DFT results

Ru5Ni2Sn4 [P3m1] | DFT (r2SCAN) | net magnetic moment μ: 0.25 μ_B/atom
Fe5Pd6Ge [Immm] | SOGGA11 | net magnetic moment μ: 1.34 μ_B/atom
RhNi7 [Fm-3m] | DFT (PBEsol) | net magnetic moment μ: 0.68 μ_B/atom
Fe2Ir4Cu3 [C2/m] | hybrid DFT (HSE06) | net magnetic moment μ: 0.99 μ_B/atom
Fe4CoGa5 [P4/mmm], +1% biaxial strain in the (001) plane | DFT (PBEsol) | net magnetic moment μ: 0.25 μ_B/atom
Sr3TiFe2O9 [P4/mmm], +0.8% uniaxial strain along [110] | hybrid DFT (HSE06) | net magnetic moment μ: 0.53 μ_B/atom
C15 uranium dialuminide, +0.8% uniaxial strain along [001] | r2SCAN+SOC | net magnetic moment μ: 0.89 μ_B/atom
Sr2CrSbO6 [C2/m], spins up-up-down | AM05+U | net magnetic moment μ: 0.10 μ_B/atom